DFT results

* baddeleyite-type hafnium oxide, N substitutional on O, threefold O site, charge +4, 1 unpaired electron(s), off-centre N in an interstitial-next-to-vacancy configuration: HSE06 hybrid DFT nitrogen–hafnium separation (2nd closest Hf atom neighbouring N or its initial position) 2.51 Å, N–Hf stretching force constant for the 2nd nearest Hf atom among the neighbors of N and of its initial site 1.1 eV/Å², d(N–O) for the 3rd closest O neighboring N or its starting site 2.54 Å, k_stretch(N–O) for the 3rd closest O to N among those adjacent to it or to its initial site 1.8 eV/Å², d(N–Hf) for the 3rd closest Hf neighboring N or its starting site 2.76 Å, k_stretch(N–Hf) for the 3rd closest Hf to N among those adjacent to it or to its initial site 3.3 eV/Å²